Calculated properties

compound; space group; case; functional; remark; result
Cu2ZnZr5; I4/mmm; -; PET-OMat-S (machine-learned potential); -; lowest optical phonon at the zone centre (negative if imaginary) 82.56 cm⁻¹
Ge2H2S3; R-3; biaxially strained by +1.5% in the (0001) plane; SevenNet-l3i5+D3(BJ) (machine-learned potential); doubtful: it relaxed to a cell whose proportions differ from the given one's by over 8%; volume 20.1 Å³/atom
Nb2VW; P4/mmm; -; RPA@r2SCAN; doubtful: it includes the strain energy of another functional's geometry; energy of formation 0.02 eV/atom
LuSnZn; P63/mmc; -; HSE; doubtful: it includes the strain energy of another functional's geometry; energy of formation -0.49 eV/atom
BiNiRhSbSr; P4/nmm; -; r²SCAN; -; "reflectance at 589 nm 42.28 %; refractive index at 589 nm 2.101; extinction coefficient at 589 nm 2.223; refractive index at 193 nm 1.751; extinction coefficient at 193 nm 1.954"
CrCu2Li2Te4; C2/m; -; HSE; doubtful: it includes the strain energy of another functional's geometry; energy of formation -0.53 eV/atom
M'-lutetium tantalate; P2/c; biaxially strained by -1% in the (100) plane; mBJ; -; mean electron mass 2.58 m_e
Ag2MgSiO4; I-4; -; r2SCAN0; -; calculated band gap 3.38 eV
IrTl2BiO8; Cmmm; -; DFT-LDA; doubtful: it includes the strain energy of another functional's geometry; energy of formation -0.97 eV/atom
Co4Ga2MnV; R-3m; biaxially strained by +1.5% in the (0001) plane; PET-OMat-S (machine-learned potential); -; volume 12.2 Å³/atom
Hg4S2SeTe; I-42m; -; r²SCAN; -; "lattice constant a 6.164 Å; lattice constant c 12.32 Å; density 7.615 g/cm³; mean distance to the nearest neighbour 2.637 Å"
SnH3Br; Cmc21; -; r2SCAN+D3(BJ); -; mean electron mass 0.45 m_e